Calculated properties

Formula; Symmetry; Functional; r2SCAN electron-phonon coupling constant λ at a doping of 0.1 holes per atom; Allen–Dynes log-average phonon frequency (0.1 holes/atom, r2SCAN) [meV]; Anisotropic Tc at a doping of 0.1 holes per atom (r2SCAN) [K]; Superconducting critical temperature Tc at a hole concentration of 0.1 per atom in r2SCAN [K]
cubic ordered Cd0.75Zn0.25Te; P-43m; DFT (r2SCAN); 0.31; 4.8; 0.0; 0.0
MgHg2S3; Imm2; DFT (r2SCAN); 0.29; 7.5; 0.0; 0.0